r2SCAN gives orthorhombic Sn2Pb2GeSTe4 (space group Imm2) (-0.5% isotropic strain within the (001) plane) a maximum first-shell Te–neighbour separation r_max of 3.474 Å and an out-of-plane strain ε⊥ for the (001) orientation of 0.035 %. HSE06 gives tetragonal Li2CdSiTe4 (space group I-42m) (-1.5% strain applied along the [001] axis) a mean atomic volume of 30.3 A^3/atom. PET-OMAD-S+D3(BJ) (machine-learned potential) predicts that InSbSeTe2 (space group R3m) has a mean atomic volume of 27.1 A^3/atom. PET-OMat-S (machine-learned potential) predicts that orthorhombic Ta3W2Ru (space group Cmmm) (remark: without LO-TO splitting) has an ω_max(Γ) of 202 cm-1. r2SCAN predicts that cubic ZnN (space group F-43m) has an average DOS within approximately ±0.2 eV of the Fermi level of 0.752 states/eV per atom and an average band velocity magnitude at EF of 4.669 10⁵ m/s. rev-vdW-DF2 gives Mg3Sn4GeO8 (space group Pm) (at 4.5 GPa) a mean atomic volume of 14.9 A^3/atom. HSE06 gives triclinic CaLaMg4Cu4 (space group P-1) (using the CaScMg4Cu4 cell parameters) a theoretical energy band gap of 0.00 eV. DD-r²SCANH predicts that α-CF4 (space group C2/c) has a theoretical energy band gap of 17.26 eV. r2SCAN predicts that cubic TeF6 (space group Im-3m) (under 6 GPa) has a theoretical energy band gap of 5.94 eV. HSE06+D3(BJ) predicts that orthorhombic OF2 (space group Pnma) (under 2 GPa) has a theoretical minimum direct band gap of 5.261 eV. r²SCAN+D3(BJ) gives monoclinic Mo2Re2S5TeSe2 (space group Pm) (+1% strain applied along the [100] axis) a mean atomic volume of 19.4 A^3/atom. SCAN+rVV10 gives triclinic C7H7IN2S (space group P-1) (under 2 GPa) a theoretical energy band gap of 3.25 eV. PET-MAD-S 1.6 (machine-learned potential) predicts that zircon-type ScVO4 (space group I41/amd) (-3.6% uniaxial strain along [001]) has an energy relative to the unstrained structure of 13.66 meV atom⁻¹ and a stress along the uniaxial loading direction (positive for tension) of -10.61 GPa. rev-vdW-DF2 gives InSeBr (space group P3m1) an absorption edge at α = 10 μm⁻¹ of 2.272 eV, a 589 nm reflectivity of 29.03 %, a real refractive index (589 nm) of 3.321, an optical extinction coefficient at a wavelength of 589 nm of 0.211, a real refractive index (193 nm) of 1.598 and an optical extinction coefficient at a wavelength of 193 nm of 1.478. rVV10 predicts that monoclinic P4S9 (space group P2_1/c) (+1% strain applied along the [100] axis) (remark: doubtful) has an average electron effective mass of 1.62 m0. r²SCAN+rVV10 gives orthorhombic SnS (space group Cmcm) (using the ZnS cell parameters) an average DOS within approximately ±0.2 eV of the Fermi level of 0.378 states/eV per atom and an average band velocity magnitude at EF of 5.572 10⁵ m/s.